DFT results

According to B3LYP-D4/C-PCM with no outer waters, aqueous [NiCl3(H2O)3] (octahedral, doublet) (remark: spin-contaminated) has a maximum harmonic vibrational wavenumber of 3811 cm⁻¹.

According to r2SCAN-D4//ωB97X-D3(BJ), the gas-phase dissociative ionization e⁻ + TaOI → TaI + O⁺ + 2 e⁻ (remark: not checked against measurements; a ground state's spin is unsure) has a thermochemical reaction threshold ΔE(0 K) of 22.11 eV.

According to RPBE//rev-vdW-DF2, CH3C(CH)O adsorbed on Si-terminated NiSi2(111) (remark: the same calculation in rev-vdW-DF2 missed its lab check) has a formation energy w.r.t. CH4(g) + H2O(g) + H2(g) of 3.32 eV.

At the PBE0-D3(BJ)/SMD//B3LYP-D4 level, the aqueous cleavage of the Si-N bond of Si(NH2)3-NHSiH3 (a cluster model of silicon nitride) by HF with H3O⁺ (3 further explicit waters, etchant at 1 mol/L, its parts already together, associative path) (remark: this method missed its lab check) shows a G_rel of the 3rd intermediate (adduct, T = 25 °C, zero at isolated reactants) of -151.5 kJ mol⁻¹, a ΔG(INT4) vs. separated reactants (adduct, 25 °C) of -111.1 kJ mol⁻¹, a G_rel (TS5, H transfer, 25 °C, zero at separated reactants) of -107.7 kJ mol⁻¹, a free-energy difference at 25 °C (fifth intermediate, an adduct, minus separated reactants) of -111.9 kJ mol⁻¹, a relative free energy of TS6 (Si-N scission, 25 °C, isolated reactants = 0) of -95.7 kJ mol⁻¹ and a G(product complex) − G(separated reactants) at 25 °C of -187.2 kJ mol⁻¹.

According to r2SCAN+rVV10, the reaction SiHCl(g) → SiHCl* (addition to dangling bonds; the Si atom bridges the two sites) at the two atoms of one dimer (bare Ge and bare Ge) on Si(001)-(2×1):H surface, apart from the reacting sites (2.36 nm² surface cell) (remark: not checked against measurements; one of the step's bonds has already formed) has a ΔE_ads before reaction (negative if bound) of -1.98 eV.

According to PBE0-D3(BJ)//ωB97X-D3(BJ), the gas-phase dissociative electron attachment e⁻ + Hf(NHMe)(OMe)3 → Hf(OMe)3⁻ + NHMe (remark: not checked against measurements) has a thermochemical reaction threshold ΔE(0 K) of 3.72 eV.

At the LC-ωPBE-D3(BJ)/SMD//B3LYP-D4 level, Ge–Si bond oxidation in Ge(SiH3)2F-SiH3 (SiGe model cluster) by aqueous HO2⁻ (explicit solvation by 3 extra waters, 1 molar etchant, oxidation in more than one elementary step) (remark: this method missed its lab check; the change with temperature is unreliable; ωB97M-V's barriers for Ge and SiGe are far above those from measured etch rates) shows a log10 of the pseudo-first-order Eyring rate constant per bond in s⁻¹ at 80 °C and 1 mol/L etchant of 1.7.

According to RPBE//rev-vdW-DF2, adsorbed atomic Ti on Al-terminated Al3Ti(110) (remark: the same calculation in rev-vdW-DF2 missed its lab check) has a formation energy relative to Ti(s) of 0.67 eV.

According to DD-PBE0, amorphous indium gallium oxide (2:1 In:Ga) with one O replaced by N (O site originally coordinated by two Ga (1.92, 1.93 Å) and two In (2.12, 2.17 Å), Fermi level at the CBM, relative to ½N2 and ½O2) (remark: a learned potential made the glass; not checked against measurements, and a related check on crystals missed; a single hole may be bound too weakly; one site in one model) has an E_form, charge state 0 of 5.17 eV.

At the PBE0-D3(BJ)//ωB97X-D3(BJ) level, dissociative ionization of gaseous GeCl3I into GeCl3 + I⁺ + 2 e⁻ by electron impact (remark: not checked against measurements) shows a thermochemical reaction threshold ΔE(0 K) of 12.88 eV.

According to RPBE//rev-vdW-DF2, the reaction Hf(HN(CH3)2)(NH)* → Hf(NH)* + HN(CH3)2* on Hf/N-terminated HfN(100) (remark: this method puts whole depositions too far uphill; the program warned about an electronic state) has an energy of reaction with all species adsorbed separately of 0.44 eV.

According to transition-state theory on HSE06-D3(BJ)//r2SCAN+rVV10, bis(ethylcyclopentadienyl)ruthenium adsorbed on a full inhibitor layer of ethanol (bound by EtOH + OH* → C2H5O* + H2O; 5.6 per nm²) on native copper oxide modeled as Cu2O(100) with 5.6 bridging OH nm⁻² (1.43 nm² supercell, gas pressure 10 Pa) (remark: not checked against measurements; with estimated vibrations) has a lg θ_eq for molecular adsorption at 250 °C, with no reactions considered of -9.4.

According to r2SCAN+rVV10, anatase TiO2 with 2 B for Ti and 1 O vacancy in 12 formula units (lowest arrangement found, stress-free, space group P1, the ideal anatase cell's axes a ≤ b) (remark: not checked against measurements; an anion lies between two sites, so this means little; includes local shifts around the defects) has a polar displacement parallel to a averaged over titanium sites of 0.010 Å, an average polar displacement of Ti along b of 0.011 Å, an average polar displacement of Ti along c of 0.045 Å and a polarization estimated from nominal ionic charges of 27.3 μC/cm2.

At the scalar-relativistic r2SCAN level, an isolated pair of neutral Ne and Rh atoms (lowest electronic state found) shows an energy gap between the two lowest electronic configurations found at 0.2 Å of 0.13 eV, an energy gap between the two lowest electronic configurations found at 0.45 Å of 0.33 eV, an energy gap between the two lowest electronic configurations found at 0.6 Å of 0.53 eV, an energy gap between the two lowest electronic configurations found at 1.1 Å of 0.80 eV, an energy gap between the two lowest electronic configurations found at 1.2 Å of 0.40 eV and an energy gap between the two lowest electronic configurations found at 1.3 Å of 0.08 eV.

At the HSE06 on r2SCAN geometries level, an In atom (with a share of the trapped electrons; neighbours O at 2.10, 2.19, 2.34 and 2.63 Å; nearest metal Zn at 2.86 Å; 2.0 Å from the defect) at an O vacancy holding one H (charge -1; as H on metal; the missing O was bonded to 1 In, 2 Ga and 1 Zn; nearest metals Zn at 1.6 Å, In at 2.0 Å, Ga at 2.3 Å, In at 3.2 Å and Ga at 3.4 Å) in low-density a-InGaZnO4 (ρ = 5.24 g/cm³) (remark: such values missed their lab check, which had only other elements; a learned potential made the glass; it may ionize in a larger cell; metals trap two of the electrons, and in HSE06 such forms are almost never as stable as charge +1; the sign means little, as η is near 1) shows a ¹¹⁵In quadrupolar coupling constant C_Q of -324 MHz and an asymmetry parameter of the nuclear quadrupole interaction of 0.88.

According to rev-vdW-DF2, TiCpCl3 adsorbed on Si-terminated TiSi(210) (axes b < c < a) (remark: this method missed its lab check) has an energy of adsorption (negative = exothermic) of -2.08 eV and a formation energy relative to Ti(s), CH4(g), HCl(g) and H2(g) of -0.94 eV.

According to LDA on r2SCAN+rVV10 geometries, a slab model of the tetragonal Hf0.5Zr0.5O2 (112) surface (P42/nmc, free-standing, 5 cation layers) (bare slab with cations ordered in alternating Hf and Zr planes, Miller indices for a 3.6 × 3.6 × 5.2 Å cell) (remark: not checked against measurements) has a relative energy of the parent bulk polymorph, referenced to bulk monoclinic P21/c of 84.7 meV per cation.

At the r2SCAN+rVV10 level, a slab model of the antipolar orthorhombic Pbca HfO2 (100) surface (free-standing, 7 cation layers) (clean slab, indexed to a 10.0 × 5.2 × 5.0 Å bulk cell) (remark: not checked against measurements) shows an average Bader charge per cation in cation layer 1 from the higher-E_vac surface of 2.57 e, an average Bader charge per cation in cation layer 2 from the higher-E_vac surface of 2.65 e, an average Bader charge per cation in cation layer 3 from the higher-E_vac surface of 2.66 e, an average Bader charge per cation in cation layer 4 from the higher-E_vac surface of 2.66 e, an average Bader charge per cation in cation layer 5 from the higher-E_vac surface of 2.66 e and an average Bader charge per cation in cation layer 6 from the higher-E_vac surface of 2.64 e.

At the LC-ωPBE-D3(BJ)/SMD//B3LYP-D4 level, Si-N bond breaking by F⁻(aq) in SiCN modeled as a Si(OH)3-NHSi(CH3)3 cluster (associative alternative to the lowest reaction path identified, at 1 M etchant with 3 more explicit waters) (remark: this method missed its lab check; ωB97M-V's Si-N barriers are far below those from measured etch rates) shows a ΔG‡ at 25 °C (maximum rise in G from the reactants or any prior minimum) of 84.4 kJ mol⁻¹.

According to r2SCAN-D4//ωB97X-D3(BJ), the bimolecular gas-phase exchange CrO2Cl2 + Zn(C2H5)2 → CrO2(C2H5)Cl + Zn(C2H5)Cl (remark: not checked against measurements; a species has a lower, rearranged form) has a ΔH of reaction at 298 K of -87.6 kJ mol⁻¹.

At the ωB97X-D3(BJ) level, gaseous BCl3(NMe3)⁺ (doublet, in loosely held pieces, cation of: trichloro(trimethylamine)boron) shows a Hirshfeld charge of the boron atom of 0.17 e, a lowest net atomic charge on Cl from Hirshfeld population analysis of -0.05 e, a max. Hirshfeld charge on one Cl atom of 0.01 e, a spin population (Hirshfeld) of the boron atom of 0.00 and a Hirshfeld spin population on each Cl atom of 0.00.

At the rev-vdW-DF2//r2SCAN+rVV10 level, the reaction RuO4 → RuO4* (in which the surface's Si-N bond parts) at a full inhibitor layer of octylphosphonic acid (bound by OctPO3H2 + NH2* → PC8H18O3* + NH3; 4.3 per nm²), less one molecule per cell, on amorphous Si3N4 surface with 4.3 NH2 nm⁻² and 4.3 NH nm⁻² (1.16 nm² supercell) (remark: not checked against measurements; a structure isn't fully relaxed; from a constrained structure, not a true saddle; its edge-sharing tetrahedra may be unusually reactive; its electronic state is in doubt; one patch of a glass that a learned potential made; other bonds change too; the reference layer relaxed to a lower form; the slab has a lower form) shows a transition-state energy relative to the separated reactants of 5.36 eV, an activation barrier from the adsorbed state of 5.66 eV and a change in transition-state energy on inhibition, inhibited minus uninhibited, most favourable site on each surface of 5.04 eV.

According to RPBE + transition-state theory with r2SCAN vibrations, the V adatom on Al-terminated D022 Al3V(101) (ideal cut, lowest-energy termination) (remark: the same calculation in r2SCAN missed its lab check on pure metals' adatoms; its lowest form is V on Al's site plus Al adatom; a lower path may exist; uses lower magnetic states in which it wasn't relaxed; this ideal face wouldn't be stable in equilibrium) has a log10 of the defect diffusivity perpendicular to [010] in cm²/s at 300 °C of -20.6, a log10 of the surface diffusion coefficient for mass transport times layer thickness, δD_s in cm³/s, at 100 °C across [010] for the stoichiometric crystal of -41.9, a log10 of the surface diffusion coefficient for mass transport times layer thickness, δD_s in cm³/s, at 300 °C across [010] for the stoichiometric crystal of -30.3 and a log10 of the surface diffusion coefficient for mass transport times layer thickness, δD_s in cm³/s, at 400 °C across [010] for the stoichiometric crystal of -27.2.

At the harmonic transition-state theory on r2SCAN+rVV10//rev-vdW-DF2 level, RuOF4(a) + BH2(a) → RuOF3(a) + BH2F(a) on a Ru(0001) surface (remark: the same calculation in rev-vdW-DF2 missed its lab check on barriers) shows a log₁₀(k_1/s⁻¹), forward step, per site with θ = 1 for each adsorbed reactant, T = 200 °C of 5.2, a log₁₀(k_1/s⁻¹), forward step, per site with θ = 1 for each adsorbed reactant, T = 300 °C of 6.7 and a log₁₀(k_1/s⁻¹), forward step, per site with θ = 1 for each adsorbed reactant, T = 400 °C of 7.7.

At the r2SCAN meta-GGA level, Sn-doped GaAs (F-43m, 6.9×10²⁰ cm⁻³, 3.12% of Ga sites substituted) (neutral dopants in a periodic supercell, undoped r2SCAN lattice parameters, without SOC) (remark: not checked against measurements) shows a M_rms·V_cell for dopant scattering of electrons (q = 0.96 Å⁻¹, states 0.42 eV from E_c) of 44 eV Å³.

At the r2SCAN+rVV10 level, a slab model of the tetragonal ZrO2 (100) surface (P42/nmc, free-standing, 8 cation layers) (Miller indices based on a 3.6 × 3.6 × 5.2 Å unit cell, each surface carrying 1 extra O in peroxide form per 37 Å² cell) (remark: not checked against measurements; it may have no barrier to the lower form; only metastable) shows an average bond length in cation layer 1 from the surface (averaged over both surfaces) of 2.106 Å, an average bond length in cation layer 2 from the surface (averaged over both surfaces) of 2.177 Å, an average bond length in cation layer 3 from the surface (averaged over both surfaces) of 2.171 Å and an average bond length in cation layer 4 from the surface (averaged over both surfaces) of 2.164 Å.

According to ωB97M-V//ωB97X-D3(BJ), dissociative ionization of gaseous CoI by electron impact to give Co + I⁺ + 2 e⁻ (remark: not checked against measurements; includes a large, rough spin-orbit shift) has a thermochemical reaction threshold ΔE(0 K) of 13.25 eV.

According to ωB97M-V//ωB97X-D3(BJ), the gas-phase oxidative addition Mo(CH2CHCH2)Cp(CO) + HCl → MoH(CH2CHCH2)CpCl(CO) has an Eckart tunneling correction factor for the highest transition state at 100 °C of 1, an Eckart tunneling correction factor for the highest transition state at 200 °C of 1, an Eckart tunneling correction factor for the highest transition state at 300 °C of 1 and an Eckart tunneling correction factor for the highest transition state at 400 °C of 1.

According to transition-state theory on rev-vdW-DF2//r2SCAN+rVV10, tricarbonyl(trimethylenemethane)ruthenium adsorbed on a full inhibitor layer of (dimethylamino)trimethylsilane (bound by SiMe3(NMe2) → SiC5H14N* + ½ H2; 1.8 per nm²) on pristine Pt(111) (1.67 nm² supercell, gas pressure 10 Pa) (remark: not checked against measurements; it binds more strongly between the inhibitors; rates may be too high at low temperature; with estimated vibrations) has a lg θ_eq for molecular adsorption at 250 °C, with no reactions considered of -10.3.

According to r2SCAN meta-GGA, InGaZnO4:Zr (R3m) at a doping concentration of 7.7×10²⁰ cm⁻³ (6.25% of In replaced) (crystal with layered Ga/Zn ordering, ordered array of neutral dopants, undoped r2SCAN cell) (remark: not checked against measurements) has an average relative lattice constant change expected on relaxing the supercell of 0.108 %, a lattice strain parallel to c on releasing the cell constraint of -0.017 %, a stress-free strain perpendicular to c of 0.171 %, a doping-induced linear strain coefficient β (ε = βN) of 1.41 Å3 and a computed band gap change due to dopant-induced lattice strain alone of -0.009 eV.

According to HSE06 ΔSCF on r2SCAN geometries, Va_Al–Ge_Al in α-Al2O3 (R-3c) (charge -2, atom: O with 2 Al at 1.80 Å and 1 Ge at 1.85 Å, 1.9 Å from the defect) (remark: such values missed their lab check) has an E_B(O 1s) − E_B(O 1s, perfect crystal) of -1.02 eV.

According to B3LYP-D4/C-PCM, the second transition state in the aqueous cleavage of the Ge-N bond of Ge(OH)3-NH2 (a cluster model of the oxidised surface of a nitride of Ge) by H3PO4 (3 further explicit waters, etchant at 1 mol/L, associative path; at this point: Ge-N breaks) has a r(Ge–N_leaving) of 3.002 Å and a magnitude of the imaginary wavenumber of 143 cm⁻¹.